Computed values

| compound | symmetry | theory | static relative permittivity | observed |
|---|---|---|---|---|
| NdY<sub>2</sub>Ta<sub>3</sub>O<sub>12</sub> | C2/c, No. 15 | DFT (r2SCAN) | 19.2 | - |
| HgTiMoO<sub>6</sub> | Pbcn, No. 60 | r²SCANh | 39.0 | - |
| wurtzite cadmium selenide | P6<sub>3</sub>mc, No. 186 | HSEsol | 9.2 | static permittivity = 10.2 (300 K, for longitudinal acoustic mode) |
| MgSi<sub>2</sub>O<sub>5</sub> | Cmme, No. 67 | DFT (r2SCAN) | 4.1 | - |
| CuWMoO<sub>7</sub> | P-1, No. 2 | r²SCAN, with HSE06's ε∞ | 31.5 | - |
| WO<sub>3</sub> (tungsten trioxide) | P2<sub>1</sub>/c, No. 14 | r²SCANh | 30.5 | WO3 (monoclinic, P21/c): static permittivity = 1000 (298 K, approximate value) |
| chalcopyrite cadmium silicon arsenide | - | DFT (r2SCAN) | 13.9 | - |
| ordered CsRb<sub>1.5</sub>K<sub>0.5</sub>TaO<sub>4</sub> | R3, No. 146 | PBE0 | 9.2 | - |
| BaPb<sub>4</sub>O<sub>5</sub> | P4/n, No. 85 | hybrid DFT (HSE06) | 13.8 | - |
| Bi<sub>2</sub>CdTe<sub>4</sub> | R-3m, No. 166 | r²SCAN+rVV10 | 57.7 | - |
| HfTa2O7 | Pnna | DFT (r2SCAN) | 29.0 | - |
| ordered Sr<sub>4</sub>BeGe<sub>0.5</sub>Si<sub>2.5</sub>O<sub>14</sub>B<sub>2</sub> | P2, No. 3 | DFT (r2SCAN) | 8.3 | - |
| NaGaTe2 | Pna21 | DFT (r2SCAN) | 9.0 | - |
| ThTi3O8 | P2/c | hybrid DFT (HSE06) | 41.5 | - |
| Cu4B4TeSe7 | P1 | hybrid DFT (HSE06) | 8.7 | - |
| CaBeSiO<sub>4</sub> | Cc, No. 9 | DFT (r2SCAN) | 8.5 | - |
| FeVO<sub>4</sub> (iron vanadate) | P-1, No. 2 | r²SCAN+U, with HSE06's ε∞ | 32.8 | - |
| KNa<sub>2</sub>PO<sub>4</sub> | P-42<sub>1</sub>c, No. 114 | DFT (r2SCAN) | 7.0 | - |
| TaO(AsO<sub>4</sub>) | P2<sub>1</sub>2<sub>1</sub>2<sub>1</sub>, No. 19 | DFT (r2SCAN) | 16.5 | - |
| ordered Sn<sub>0.25</sub>Ge<sub>0.75</sub>S | R3, No. 146 | r²SCANh | 14.6 | - |
| CaWO<sub>4</sub> (calcium tungstate) | Cmcm, No. 63 | r²SCAN0 | 7.4 | CaWO4 (I41/a): static permittivity = 10 (ceramic, microwave frequency, sintered 1150 C) |
| BaLa4Ti4O15 | P-3 | DFT (r2SCAN) | 66.8 | BaLa4Ti4O15 (phase not stated): static permittivity = 44.1 (ceramic, microwave frequency) |
| Ba<sub>2</sub>MgB<sub>6</sub>O<sub>12</sub> | R-3, No. 148 | hybrid DFT (HSE06) | 7.7 | - |
| BaBiO<sub>2</sub>I | Pnma, No. 62 | HSE06+D3 | 15.0 | - |